Simulation summary

r2SCAN gives BeLiN (F-43m) a net magnetic moment of 0.00 μB per atom.
r²SCAN+rVV10 gives Tl3BS3 (P21/m) a net magnetic moment of 0.00 μB per atom.
r²SCAN+rVV10 predicts that GdBO3 (gadolinium borate) (Pnma) has a shear modulus of 59 GPa and a Young's modulus of 155 GPa.
DD-r²SCANH with spin-orbit coupling predicts that SrAuF (P4/nmm) has a theoretical band gap of 1.30 eV.
r2SCAN predicts that Pt4Co5H (I-4m2) has a volume of 12.1 Å³ per atom.
HSE06 gives kappa-aluminum oxide a formation energy of -3.13 eV per atom. As measured, it has a formation enthalpy of -1666.5 kJ/mol (κ, 298 K).
r2SCAN gives Au2Pd2Gd (Cmmm) a volume of 18.0 Å³ per atom.
r²SCAN+rVV10 predicts that ScO2H2Br (C2/c) has a volume of 14.7 Å³ per atom.
r²SCAN+rVV10 gives Bi6Cd3Te2Cl8 (C2/m) (no spin) a density of 6.20 g/cm³ and a cohesive energy of 2.69 eV/atom.
r²SCAN+rVV10 gives Ba2P2PoS5 (P-1) a formation energy of -1.26 eV per atom.
r²SCAN+U predicts that CrSO4 (C2/c) has a density of 3.29 g/cm³ and an energy above competing phases of 130 meV/atom.
the RPA on formation and cohesion (on PBEsol's orbitals) gives iridarsenite (iridium diarsenide) (P21/c) a formation energy by the RPA of -0.54 eV per atom.
PBE predicts that Re3S2Br2Cl3 (C2/m) has a volume of 40.3 Å³ per atom.
r²SCAN+rVV10 gives MnTl2O4 (C2/m) a largest atomic moment of 1.38 μB, a magnetisation of 0.00 T and a lead of parallel spins over the best other order of -13.7 meV per magnetic atom.
PBEsol+U+V (U and V by linear response) gives hexagonal InFeO3 (element: Fe) a largest moment of an atom by PBEsol+U+V of 3.77 μB.
HSE06 predicts that HfBa2Se4 (Cmce) has a theoretical band gap of 1.35 eV.
r2SCAN gives Fe2CuGe2N5 (C2) a density of 5.80 g/cm³, an energy above competing phases of 56 meV/atom and a cohesive energy of 4.57 eV/atom.
r²SCAN+rVV10 predicts that W2Cs3Br9 (R3m) has a volume of 33.2 Å³ per atom.
r2SCAN gives WMo3O12 (Cm) a formation energy of -2.09 eV per atom.
r2SCAN predicts that SnAgLi2 (Fm-3m) has a shear modulus of 18 GPa and a Young's modulus of 49 GPa.
PBEsol predicts that Ni20Mg2B7 (Fm-3m) has a net magnetic moment of 0.00 μB per atom.
r2SCAN predicts that TiCu3NaS4 (P-43m) has a density of 3.65 g/cm³, an energy above competing phases of -14 meV/atom and a cohesive energy of 4.19 eV/atom.
PBE predicts that A15 CoV3 has a formation energy of -0.21 eV per atom.
LDA gives HfZrCo4 (F-43m) (compare: unasked) a volume in LDA of 12.64 Å³ per atom, a formation energy in LDA of -0.433 eV per atom and a largest moment on an atom in LDA of 0.00 μB.
r2SCAN gives CdY (Cmcm) a net magnetic moment of 0.20 μB per atom.
r2SCAN predicts that NiGa4SiS4 (I-4) has a volume of 19.4 Å³ per atom.
HSE06 gives CuLiO (I4/mmm) a theoretical least direct gap of 2.97 eV.
PBE gives La2IrSi (P-3m1) a net magnetic moment of 0.00 μB per atom.
r2SCAN gives Ga4Gd (Imma) a largest atomic moment of 7.10 μB, a magnetisation of 0.00 T, a size of the spin polarisation at Fermi level of 0.0 % and a lead of parallel spins over the best other order of -17 meV per magnetic atom.
r²SCANh gives Al3Zn2As3Te2 (Imm2) a volume of 24.9 Å³ per atom.
r2SCAN predicts that La5CAs3 (P63/mcm) has a density of 6.53 g/cm³, a cohesive energy of 5.21 eV/atom and a states at Fermi level of 0.63 per eV per atom.
r2SCAN gives CsCl-type sodium hydride a formation energy of -0.13 eV per atom. In the lab, NaH (rock-salt, Fm-3m) shows a formation enthalpy of -56.3 kJ/mol (298 K).